DFT results

r2SCAN-L run on AlB3N2P2 in Pmm2 finished: density of states within about 0.2 eV of the Fermi level = 0.165 states/eV per atom
r²SCAN run on WPt3 in P63/mmc, lattice parameters set to WRh3 values finished: density of states within about 0.2 eV of the Fermi level = 0.570 states/eV per atom
r²SCAN run on CuZn2Ge in P63/mmc, lattice parameters set to IrZn2Ge values finished: density of states within about 0.2 eV of the Fermi level = 0.307 states/eV per atom
GGA-PBEsol run on Hf2AlSi2 in Immm finished: density of states within about 0.2 eV of the Fermi level = 0.403 states/eV per atom
r2SCAN-L run on Zr2SiC in P63/mmc, +0.5% biaxial strain in the (0001) plane finished: density of states within about 0.2 eV of the Fermi level = 0.397 states/eV per atom
r²SCAN run on Ti2V2CN3 in Cmmm, uniaxial ε_[001] = +3.6%, ε⊥ = 0 finished: density of states within about 0.2 eV of the Fermi level = 0.482 states/eV per atom, uniaxial stress, positive in tension = 17.86 GPa
optB88-vdW run on AuGe4 in Ccce, +2.4% biaxial strain in the (010) plane finished: density of states within about 0.2 eV of the Fermi level = 0.398 states/eV per atom
r2SCAN+rVV10 run on TiTa3B4 in Pmm2 finished: density of states within about 0.2 eV of the Fermi level = 0.234 states/eV per atom
r²SCAN run on Si3Ge6C in R3m, uniaxial strain ε = +2% along [0001] finished: density of states within about 0.2 eV of the Fermi level = 0.052 states/eV per atom, energy relative to the unstrained cell = 4.551 meV/atom, uniaxial stress, positive in tension = 3.711 GPa
r²SCAN run on Rh6PtCu in C2/m, lattice parameters set to Rh6NiCu values finished: density of states within about 0.2 eV of the Fermi level = 1.128 states/eV per atom
WC run on RuFe2ZnC in P4/mmm, +3.6% uniaxial strain along [001], other dimensions held finished: density of states within about 0.2 eV of the Fermi level = 0.633 states/eV per atom, spin polarisation near the Fermi level = -62.66 %, largest spin moment on one atom = 1.793 μB, energy relative to the unstrained cell = 20.35 meV/atom, uniaxial stress, positive in tension = 15.79 GPa
rev-vdW-DF2 run on BaPb5 in P6/mmm finished: density of states within about 0.2 eV of the Fermi level = 0.491 states/eV per atom
rVV10 run on Si2C3 in Imma, lattice parameters set to Ge2C3 values finished: density of states within about 0.2 eV of the Fermi level = 0.293 states/eV per atom
r²SCAN run on Sc2CuAl3 in P3m1, lattice parameters set to Sc2CuGa3 values finished: density of states within about 0.2 eV of the Fermi level = 0.361 states/eV per atom, shear modulus (Hill average) = 68.98 GPa, Young's modulus (Hill average) = 169.0 GPa, elastic constant C11 = 216.2 GPa, elastic constant C12 = 86.58 GPa, elastic constant C13 = 60.46 GPa
GGA-PBEsol run on Sc4BSb2 in I4/mmm, (100) biaxial strain, ε = -3% finished: density of states within about 0.2 eV of the Fermi level = 0.638 states/eV per atom, energy relative to the unstrained cell = 26.95 meV/atom, mean in-plane stress, positive in tension = -7.195 GPa
DFT-LDA run on FeCu7 in Fm-3m (remark: not the ground state) finished: density of states within about 0.2 eV of the Fermi level = 0.927 states/eV per atom, spin polarisation near the Fermi level = -72.13 %, largest spin moment on one atom = 2.325 μB
r²SCAN run on iodine in I4/mmm, under 6 GPa finished: density of states within about 0.2 eV of the Fermi level = 0.427 states/eV per atom, mean Fermi velocity = 13.83 10⁵ m/s
N12 run on CaMg3La2Ni4 in C222, on the lattice of CaMg3La2Pt4 finished: density of states within about 0.2 eV of the Fermi level = 0.673 states/eV per atom
AM05 run on Hf3FeRh2 in P4/mmm finished: density of states within about 0.2 eV of the Fermi level = 0.833 states/eV per atom, spin polarisation near the Fermi level = 11.66 %, largest spin moment on one atom = 0.907 μB
r²SCAN run on TiMo4 in C2/m, (010) biaxial strain, ε = +1% finished: density of states within about 0.2 eV of the Fermi level = 0.596 states/eV per atom, energy relative to the unstrained cell = 3.101 meV/atom, mean in-plane stress, positive in tension = 3.409 GPa
DFT-LDA run on Sn4GeSiC2 in Pm finished: density of states within about 0.2 eV of the Fermi level = 0.202 states/eV per atom
OFR2 run on rutile tungsten dioxide, (100) biaxial strain, ε = +0.5% finished: density of states within about 0.2 eV of the Fermi level = 0.305 states/eV per atom, energy relative to the unstrained cell = 0.591 meV/atom, mean in-plane stress, positive in tension = 1.812 GPa
HISS run on MnFe2Co in I4/mmm (remark: doubtful: it relaxed to a cell whose proportions differ from the given one's by over 8%) finished: density of states within about 0.2 eV of the Fermi level = 0.312 states/eV per atom, spin polarisation near the Fermi level = -28.94 %, largest spin moment on one atom = 4.102 μB
AM05 run on Na6CdSn2 in C2/m, ε_biax = -3% in the (100) plane, all other strains zero finished: density of states within about 0.2 eV of the Fermi level = 0.168 states/eV per atom
BLYP run on IrCo3CuAl3 in P4mm finished: density of states within about 0.2 eV of the Fermi level = 0.663 states/eV per atom, spin polarisation near the Fermi level = -40.38 %, largest spin moment on one atom = 1.595 μB
GGA-PBEsol run on AuSbTe in C2/m finished: density of states within about 0.2 eV of the Fermi level = 0.297 states/eV per atom
DFT-LDA run on V5Ta in P-62m finished: density of states within about 0.2 eV of the Fermi level = 1.655 states/eV per atom
HSE run on MoAu7 in P-6m2 finished: density of states within about 0.2 eV of the Fermi level = 0.433 states/eV per atom, shear modulus (Hill average) = 38.82 GPa, Young's modulus (Hill average) = 107.9 GPa, elastic constant C11 = 206.4 GPa, elastic constant C12 = 148.8 GPa, elastic constant C13 = 123.7 GPa
GGA-PBEsol run on Ta2NbIr3Ga3 in Amm2, on the lattice of Ta2NbIr3Al3 finished: density of states within about 0.2 eV of the Fermi level = 0.377 states/eV per atom
r²SCAN run on bismuth monotelluride in Fm-3m, (001) biaxial strain, ε = -0.75% finished: density of states within about 0.2 eV of the Fermi level = 0.763 states/eV per atom, mean Fermi velocity = 12.16 10⁵ m/s, energy relative to the unstrained cell = 1.605 meV/atom, mean in-plane stress, positive in tension = -1.049 GPa
DFT-LDA run on GePb2C2Sn in I-4m2 finished: density of states within about 0.2 eV of the Fermi level = 0.403 states/eV per atom
r2SCAN+SOC run on Ca5In4Al in P4/mmm finished: density of states within about 0.2 eV of the Fermi level = 0.419 states/eV per atom